Br3InMg (space group Pnma, orthorhombic), (0 1 0) facet, 5.9 Å slab by AM05 -> conduction band minimum below the vacuum level 2.55 eV
F2IKO2 (space group Pca2_1, orthorhombic), (1 0 0) facet, 4.1 Å slab by mBEEF -> conduction band minimum below the vacuum level 2.70 eV
BeHgS4Zn2 (space group R3m, rhombohedral), (11-20) facet, 3.8 Å slab by r²SCAN -> conduction band minimum below the vacuum level 3.65 eV
Ba2F6Mg, (100) film, film thickness ~8 Å, plane indexed on the ordered lattice by r²SCAN -> conduction band minimum below the vacuum level 0.83 eV
H2O5V2 (space group C2/m, monoclinic), (1 0 0) facet, 6.0 Å slab by r2SCAN+D3(BJ) -> conduction band minimum below the vacuum level 4.93 eV
Ca2SrTe3 (space group Immm, orthorhombic), (0 1 0) facet, 12.8 Å slab by SCAN+rVV10 -> conduction band minimum below the vacuum level 2.70 eV
InGa3N2Sb2 (space group Cm), (010) surface, 7.6 Å film by r2SCAN+SOC -> conduction band minimum below the vacuum level 4.01 eV
Hf2S7Se3Zr3, sheet by r²SCAN -> conduction band minimum below the vacuum level 5.13 eV
S2Sc2Te (space group Immm, orthorhombic), (0 1 0) facet, 7.6 Å slab by HISS -> conduction band minimum below the vacuum level 3.70 eV
Ga5P2Sb3 (space group Imm2, orthorhombic), (1 0 0) facet, 4.1 Å slab by GGA-PBEsol -> conduction band minimum below the vacuum level 3.81 eV
LiNaSe2Zn (space group C2/m, monoclinic), (0 0 1) facet, 7.9 Å slab by r2SCAN+D3(BJ)-ATM -> conduction band minimum below the vacuum level 2.28 eV
F3KLi2 (space group I4/mmm, tetragonal), (1 0 0) facet, 9.4 Å slab by r2SCAN+D3(BJ) -> conduction band minimum below the vacuum level 0.51 eV
LiCdPSe4 (space group I-4), (100) surface, 15.4 Å film by HISS+SOC -> conduction band minimum below the vacuum level 3.56 eV
Ca2Ge3O8 (space group C2/m), (110) surface, 5.1 Å film by r2SCAN+D3(BJ)-ATM -> conduction band minimum below the vacuum level 3.43 eV
CaCl3Rb (space group I4/mcm, tetragonal), (1 0 0) facet, 14.7 Å slab by r²SCAN -> conduction band minimum below the vacuum level 1.77 eV
AuBr4Tl (space group C2/m, monoclinic), sheet, 1L nanosheet by HISS+SOC -> conduction band minimum below the vacuum level 5.31 eV